compound & space group & system & method & remark & work function [eV] & experiment \\
\hline
monoclinic Sc$_{5}$Fe (1 0 0) & C2/m & 20.4 Å film & optPBE-vdW & - & 3.28 & - \\
tetragonal Zr$_{5}$Al$_{3}$ (1 0 1) & I4/mcm & 4.8 Å film & DFT (PBEsol) & - & 3.81 & Zr5Al3 (phase not stated): work function = 3 eV (1550 K, approximate) \\
tetragonal NiCuZnAl (1 1 0) & P4mm & 4.1 Å film & r²SCAN+rVV10 & - & 4.66 & - \\
hexagonal RhZn$_{2}$Ga (0001) & P6$_{3}$/mmc & 11.9 Å film & DFT-LDA & - & 4.50 & - \\
tetragonal BaAu$_{3}$Ge (1 0 0) & I4mm & 4.7 Å film & r²SCAN+SOC & - & 3.45 & - \\
orthorhombic AgSn$_{5}$ (1 0 0) & Cmmm & 7.5 Å film & r2SCAN meta-GGA & - & 3.99 & - \\
tetragonal Y$_{2}$Sc$_{3}$ (1 1 0) & I4/mmm & 4.8 Å film & AM05 & - & 2.05 & - \\
trigonal AuAg$_{4}$In (11-20) & P3m1 & 7.4 Å film & r2SCAN meta-GGA & - & 4.22 & - \\
Sc$_{4}$TiSb$_{5}$ & - & (001) slab, about 14 Å thick ({100} on the underlying cubic axes), with Zr for the outermost Sc & DFT-LDA & - & 4.16 & - \\
CoPt$_{3}$Ni$_{3}$ & - & (010) slab, about 7 Å thick (on the ordered crystal's own axes), with Ru for the outermost Pt & HSEsol & doubtful & 4.79 & - \\
tetragonal NbNi$_{2}$Al$_{5}$ (1 0 0) & I4/mmm & 9.8 Å film & HISS & - & 4.55 & - \\
tetragonal Ca$_{5}$Pd$_{4}$Ag (1 0 1) & P4/mmm & 13.7 Å film & DFT (PBEsol) & - & 3.42 & - \\
monoclinic Pd$_{5}$Te (0 1 0) & C2/m & 4.0 Å film & HSE06 hybrid DFT & - & 4.67 & - \\
monoclinic Na$_{3}$VBr$_{6}$ (1 0 0) & C2 & 6.7 Å film & DFT (PBEsol) & doubtful: the cells may differ in a second way, such as a distortion that only some of them made, so their differences needn't come from the stated change & 4.99 & - \\
WCr$_{2}$ & - & (001) slab, about 13 Å thick, with Mo for the outermost Cr & MS1 & - & 4.00 & - \\
Au2Sb & P63/mmc & (0001) surface, 4.3 Å film & HSE06 hybrid DFT & - & 4.45 & - \\
orthorhombic TiTaMo$_{4}$ (0 1 0) & Cmmm & 9.5 Å film & DFT (PBEsol) & - & 4.06 & - \\
orthorhombic IrPTe (0 1 0) & Pmn2$_{1}$ & 19.6 Å film & DFT-LDA & - & 4.78 & - \\
PtAg2 & P2/m & (100) surface, 13.8 Å film & HSE06 hybrid DFT & doubtful & 4.69 & - \\
NiCu & C2/m & (001) surface, 3.8 Å film & DFT (PBEsol) & - & 5.16 & - \\
tetragonal IrPtNi$_{2}$Al$_{4}$ (1 0 0) & I4mm & 4.1 Å film & r2SCAN meta-GGA & - & 4.95 & - \\
monoclinic La$_{2}$Ag$_{2}$O$_{5}$ (1 0 0) & C2/m & 18.4 Å film & r²SCAN-L & - & 4.69 & - \\
TiMoAl2 & Imm2 & (010) surface, 12.6 Å film & WC & - & 4.03 & - \\
cubic Zr2C & Fd-3m & (001) surface, 9.3 Å film & DFT-LDA & - & 3.25 & - \\
Hf$_{2}$Sn & - & (001) slab, about 14 Å thick, with Ti for the outermost Hf & r2SCAN meta-GGA & - & 3.29 & - \\
hexagonal NbCrSi (10-10) & P-62m & 5.7 Å film & HSE06 hybrid DFT & - & 4.19 & - \\
Cu4Zn4Al & I4/mmm & (110) surface, 11.0 Å film & MS-PBEl & - & 4.32 & - \\
Au3Sn2Ge2 & C2/m & (001) surface, 12.5 Å film & r2SCAN meta-GGA & - & 4.46 & - \\
tetragonal Co$_{2}$Ni (1 1 0) & I4/mmm & 5.2 Å film & DFT (PBEsol) & - & 4.93 & - \\
Hf4NbC2N3 & I4mm & (110) surface, 9.0 Å film & r2SCAN meta-GGA & - & 2.49 & - \\
TaNb8 & I4/mmm & (100) surface, 9.8 Å film & r2SCAN meta-GGA & - & 3.56 & - \\
tetragonal TiNbMnRu (1 1 0) & P4mm & 19.3 Å film & HSE06 hybrid DFT & - & 4.54 & - \\